| compound | space group | system | functional | remark | result |
|---|---|---|---|---|---|
| Ga2BAs3 | P3m1 | - | PBEsol | - | bulk modulus B<sub>0</sub> 82 GPa |
| tetragonal BeMg<sub>3</sub>S<sub>4</sub> | I-42m, No. 121 | - | PBEsol | without LO-TO splitting | highest optical phonon frequency at Γ 504 1/cm |
| tetragonal Mo<sub>2</sub>Co | I4/mcm, No. 140 | - | PBEsol | - | intrinsic resistivity at 300 K 54 micro-ohm cm |
| LaPtGe3 | I4mm | - | PBEsol | - | bulk modulus B<sub>0</sub> 107 GPa |
| tetragonal Pt<sub>3</sub>Cd | P4/mmm, No. 123 | - | BEEF-vdW | - | E<sub>f</sub> -0.1 eV/atom |
| orthorhombic Sn<sub>2</sub>PbSiO<sub>8</sub> | Cmmm, No. 65 | - | PBEsol | - | E<sub>f</sub> -1.7 eV/atom |
| monoclinic Li<sub>2</sub>HgSiS<sub>2</sub>Se<sub>2</sub> | C2, No. 5 | - | r2SCAN | - | V/N 22 Å³/atom |
| orthorhombic ordered LaTa<sub>0.5</sub>Nb<sub>1.5</sub>Co<sub>2</sub> | C222, No. 21 | - | PET-OMat-S (machine-learned potential) | without LO-TO splitting | highest optical phonon frequency at Γ 251 1/cm |
| Bi2O2Se | I4/mmm | +0.5% uniaxial strain along [100] | DD-RSH-CAM | - | computed electronic band gap 1.0 eV |
| Sc2Ru4ZnGa | P4/mmm | - | WC | - | computed electronic band gap 0.0 eV |
| monoclinic In<sub>4</sub>Al<sub>2</sub>AsPSb<sub>4</sub> | C2, No. 5 | at p = 1 GPa | PBEsol | without LO-TO splitting | highest optical phonon frequency at Γ 348 1/cm |
| monoclinic Mg<sub>2</sub>NbO<sub>3</sub> | C2/m, No. 12 | - | LAK | - | computed electronic band gap 0.0 eV |
| RuGe2Al6 | P-62m | - | HSEsol | - | computed electronic band gap 0.0 eV |
| monoclinic ordered Cs<sub>0.5</sub>Rb<sub>0.25</sub>K<sub>0.25</sub>Cl | P2/m, No. 10 | - | PBEsol | - | V/N 37 Å³/atom |
| C15 TiCo<sub>2</sub> | - | +3% (110) biaxial strain, out-of-plane dimension fixed | rSCAN | - | D(E) averaged from about 0.2 eV below to about 0.2 eV above E<sub>F</sub> 1.451 states/eV per atom |
| trigonal SnGeSi | P-3m1, No. 164 | (0001) in-plane biaxial strain of +4.5% | GFN1-xTB (tight binding) | - | V/N 28 Å³/atom |
| tetragonal ordered Sc<sub>0.5</sub>In<sub>0.25</sub>Al<sub>0.25</sub>N | P4mm, No. 99 | - | TPSSh | - | computed smallest direct gap 1.146 eV |
| monoclinic Be<sub>2</sub>Si<sub>2</sub>Bi<sub>3</sub>Sb | C2, No. 5 | - | HISS+SOC | - | V/N 26 Å³/atom |
| tetragonal Mg<sub>3</sub>Y<sub>2</sub>Lu | P4/mmm, No. 123 | - | PBEsol | - | crystallographic density D<sub>x</sub> 4.531 g/cc; average distance from each atom to its closest neighbor 3.223 angstrom; cell parameter a 3.728 angstrom; c-axis length 11.22 angstrom; avg. NN distance at the Lu site (8 neighbors) 3.197 angstrom |
| orthorhombic Ca<sub>2</sub>ZnTe<sub>2</sub>S | Immm, No. 71 | - | r2SCAN | - | m<sub>e</sub>* 0.77 m_0 |
| Zn4SSe3 | P3m1 | -1.5% biaxial strain in the (0001) plane | evGW@r²SCAN | - | computed electronic band gap 3.1 eV |
| CeAu2Cd | Fm-3m | - | r2SCAN | doubtful | V/N 22 Å³/atom |
| rhombohedral NaMg<sub>4</sub>Sb<sub>3</sub> | R-3m, No. 166 | - | AK13 | - | orientationally averaged effective hole mass (harmonic average) 0.480 m_0 |
| tetragonal Ti<sub>5</sub>Cr | P4/mmm, No. 123 | - | PBEsol | - | D(E) averaged from about 0.2 eV below to about 0.2 eV above E<sub>F</sub> 1.725 states/eV per atom; shear modulus (VRH average) 28.94 GPa; Young's modulus E in the Hill approximation 80.62 GPa; elastic stiffness constant C<sub>11</sub> 203.0 GPa; elastic stiffness constant C<sub>12</sub> 87.54 GPa; elastic stiffness constant C<sub>13</sub> 102.5 GPa |